Computed values

a-Ti₀.₃₃(Si,Ge)0.67/Si₀.₅Ge₀.₅ contact sample 4 with Ga incorporated on Ge site 1 (layer 1, neighbouring atoms: 1 Ti, 2 Ge, 2 Si) / PET-MAD (a learned potential, unrelaxed) / segregation energy relative to the bulk: -0.325 eV
Sb for Si in the film (site 4, with 7 Ti and 3 Si as neighbours) at a contact of amorphous Ti0.50Si0.50 on Si, sample 3 / HSE06+SOC / segregation energy relative to the bulk: 0.515 eV / electron SBH shift: 0.00535 eV
In for Si in plane 2 (site 2, with 4 Si as neighbours) at a contact of amorphous Ti0.50Si0.50 on Si, sample 10 / r2SCAN (VASP, relaxed) / segregation energy relative to the bulk: -0.807 eV / electron SBH shift: 0.261 eV / dopant-induced volume change ΔV: 6.29 Å3
P-for-Ge substitution on the amorphous side of the Ti₀.₅₀(Si,Ge)0.50/Si₀.₅Ge₀.₅ junction (sample 4, site 3, local environment: 4 Ti, 2 Ge, 1 Si) / HSE06+SOC / segregation energy relative to the bulk: -1.37 eV / electron SBH shift: -0.0799 eV
Sb for Si in plane 4 (site 1, with 1 Ge and 3 Si as neighbours) at a contact of amorphous Ti0.50(Si,Ge)0.50 on Si0.5Ge0.5, wide sample 6 / r2SCAN (VASP, relaxed, k points: 3, spin orbit: False) / segregation energy relative to the bulk: -0.626 eV / electron SBH shift: -0.404 eV / dopant-induced volume change ΔV: 11.3 Å3
S substituting for Ge on the film side of the interface between Ge and amorphous Ti₀.₅₀Ge₀.₅₀ (sample 2, site 7, coordinated by 4 Ti and 1 Ge) / HSE06+SOC / segregation energy relative to the bulk: -3.32 eV / electron SBH shift: -0.0227 eV
sample 4 of silicon contacted by amorphous Hf₀.₅₀Si₀.₅₀ with the Si atom at site 1 of plane 1 (adjacent to 1 Hf and 4 Si) replaced by In / r2SCAN (VASP, relaxed, spin orbit: False) / segregation energy relative to the bulk: -1.42 eV / electron SBH shift: 0.087 eV / dopant-induced volume change ΔV: 7.18 Å3
B for Si in plane 4 (site 2, with 3 Ge and 1 Si as neighbours) at a contact of amorphous Ti0.33(Si,Ge)0.67 on Si0.5Ge0.5, sample 4 / r2SCAN (VASP, relaxed) / segregation energy relative to the bulk: -0.256 eV / electron SBH shift: 0.686 eV / dopant-induced volume change ΔV: -10.1 Å3
Se for Si in the film (site 10, with 5 Ti and 4 Si as neighbours) at a contact of amorphous Ti0.50Si0.50 on Si, sample 24 / HSE06+SOC / segregation energy relative to the bulk: -1.49 eV / electron SBH shift: -0.0366 eV
S for Si in plane 1 (site 2, with 1 Ti and 4 Si as neighbours) at a contact of amorphous Ti0.33Si0.67 on Si, sample 3 / HSE06+SOC / segregation energy relative to the bulk: -2.29 eV / electron SBH shift: -0.391 eV
Sn in a void of the film (site 1, with 4 Ti and 5 Si as neighbours) at a contact of amorphous Ti0.50Si0.50 on Si, sample 23 / r2SCAN (VASP, relaxed) / segregation energy relative to the bulk: -0.309 eV / electron SBH shift: -0.251 eV / dopant-induced volume change ΔV: 18.0 Å3
Ge-site As impurity in the a-Ti₀.₅₀(Si,Ge)0.50 contact layer on Si₀.₅Ge₀.₅ (sample 7, site 3, coordination shell: 1 Ti, 3 Si) / PET-MAD (a learned potential, unrelaxed) / segregation energy relative to the bulk: -0.487 eV